Computed values

PBEsol gives a (0 1 0)-oriented RuNiGe2 surface [Pmn21, #31] (5.7 Å thick film) (remark: doubtful: it includes the strain energy of another functional's geometry) a surface formation energy of 2.6 J m-2.